First-principles data

| compound | symmetry | case | functional | electron work function [eV] |
|---|---|---|---|---|
| LuNi₄B | P6/mmm | (101̄1)-oriented surface, no spin | DFT (r2SCAN) | 3.9 |
| CuCr2O4 | I41/amd | (001) surface | r²SCAN+U | 4.9 |
| Ca2SnN2 | P42/mbc | (110) surface | DFT (r2SCAN) | 3.5 |
| Dy2Au3Ga5 | Cmc21 | (010) surface | DFT (r2SCAN) | 4.5 |
| Pd₄Ag₃ | R3̄m | (101̄4)-oriented surface | DFT (r2SCAN) | 4.8 |
| Sc₂C | P3̄m1 | (011̄3)-oriented surface | r²SCAN+rVV10 | 3.2 |
| Zr₂SeS₂ | C2/m | (001)-oriented surface | DFT (r2SCAN) | 3.2 |
| LuPt2Cu3 | P6/mmm | (11-20) surface | r²SCAN+rVV10 | 4.4 |